DFT results

LDA run on AgIn2SbTe2 in Cmc21, (110) surface, 13.7 Å film (remark: doubtful: it includes the strain energy of another functional's geometry) finished: surface energy per unit area = 0.33 J/m^2
r²SCAN run on CaMnF6 (calcium manganese fluoride) in #225, (001) slab, 12.1 Å thick finished: net magnetic moment μ = 0.38 μ_B/atom
LDA run on MgCu2-type Pt2Yb finished: DOS near EF (about ±0.4 eV) = 3.924 states/eV per atom
PBEsol+D4+SOC run on CsSrCl3 in P4/mbm, (100) surface, 11.6 Å film finished: conduction band minimum below the vacuum level = 2.04 eV
PBEsol run on Mg2LaAs2, (10-11) film, about 10 Å thick (on the ordered crystal's own axes) finished: work function = 4.34 eV
r²SCAN run on Nb8Ni in I4/mmm finished: DOS near EF (about ±0.4 eV) = 0.971 states/eV per atom
r²SCAN run on Sr2OsH6 (strontium osmium hydride) in #225, (110) slab, 5.3 Å thick finished: conduction band minimum below the vacuum level = 1.48 eV
r2SCAN+D3(BJ) run on perovskite CaNbO3, (001) slab, 8.2 Å thick (remark: doubtful: it includes the strain energy of another functional's geometry) finished: surface energy per unit area = 1.64 J/m^2
HSE12 run on Mg2CdSe3 in Cc finished: computed energy band gap = 3.17 eV
r2SCAN+rVV10 run on TlSnCl3 (thallium tin chloride) in #148, neutral missing tin atom (V_Sn), relative to the pure elements, supercell of 30 atoms finished: defect formation energy = 0.93 eV
r²SCAN run on Ti3TaC in C2/m, neutral Ti vacancy (13-fold site), 30-atom cell, from the pure elements finished: defect formation energy = 3.18 eV
r²SCAN run on CoPd2PtNi8B4 in Cm finished: volume per atom = 10.1 Å³/atom